First-principles data

1. oxygen vacancy near the a-HfO₂/a-Al₂O₃ interface, distance to interface 1 = 5.5 Å, in a-HfO₂, Hf coordination number 3: DFT-r2SCAN (remark: one site in one model; a metastable level in HSE06; the glass itself may hold the carrier; not converged with the cell's size; a lower structure may be missing; the same calculation in HSE06 missed its lab check) (+2/+1) charge transition level above the VBM of amorphous HfO₂ 3.79 eV
2. an O vacancy with added H near the interface of amorphous HfO2 on amorphous SiO2, 2.0 Å into the amorphous HfO2 from interface 1: DFT-HSE06 (remark: one site in one model; a metastable level; the passivant doesn't stay bonded at the defect; a nearby site is lower; a lower state of another sort isn't counted; this method missed its lab check) (+2/+1) charge transition level above the VBM of amorphous HfO₂ 1.05 eV